Simulation summary

We ran r2SCAN on the complex formed by an oxygen vacancy and tantalum incorporated on the zirconium sublattice (VO–TaZr) in monoclinic zirconium dioxide (charge +1, on the O site with 4 Zr at 2.15 to 2.27 Å, atom: Zr with 6 O at 2.05 to 2.25 Å, 2.2 Å from the defect) (remark: the vacancy's electrons may be shared out unevenly) and found that its Zr Bader charge q (ground state) is 2.28 e and its change in Zr Bader charge relative to the perfect crystal is -0.38 e.